We ran r2SCAN+U on the (01-12) surface of MnTi4(PO4)6 in R-3 (ending in P over 2 O) and found that its Mn magnetic moment (topmost sites, within atomic spheres) is 4.12 μB.
When interstitial Ba in BaAl2Te4 in P4/nbm is calculated with r2SCAN+rVV10 with HSE06 band edges (remark: further charges may be stable), the number of unpaired electrons per defect of charge +2 is 0.00 and the number of unpaired electrons per defect of charge +1 is 1.
We ran r2SCAN+rVV10 with HSE06 band edges on a nickel-on-gallium substitution in monoclinic AgGaTeSe in #9 and found that its emission FWHM at room temperature for electron capture in charge state 0 is 0.20 eV.
When a neutral Ni vacancy in NiNb2O6 in Pbcn (Ni-rich) is calculated with r2SCAN+U, the defect formation enthalpy ΔH_f is 5.55 eV.
When a potassium-on-barium substitution in orthorhombic BaTb2S4 in #62 (growth conditions most conducive to defect formation) is calculated with r2SCAN+rVV10 with HSE06 band edges (remark: further charges may be stable), the defect formation energy at the valence band maximum (q = +1) is 0.95 eV and the defect formation energy at the valence band maximum (q = -1) is 1.37 eV.
We ran r2SCAN with HSE06 band edges on Be vacancy in BeO in P42/mnm and found that its number of unpaired electrons per defect of charge -1 is 1 and its number of unpaired electrons per defect of charge -2 is 0.00.
We ran r2SCAN with HSE06 band edges on interstitial H in Sr2ZnMoO6 in I4/m (remark: further charges may be stable) and found that its photoluminescence linewidth at room temperature for recombination of a valence-band hole with the defect in charge state 0 is 0.61 eV.
We ran r2SCAN+rVV10 with HSE06 band edges on a tellurium-on-iodine substitution in orthorhombic Na2PbI4 in #65 (at (x, y, z) = (0.24, 0, 0), Wyckoff 4g) and found that its number of unpaired electrons per defect of charge 0 is 1 and its number of unpaired electrons per defect of charge -1 is 0.00.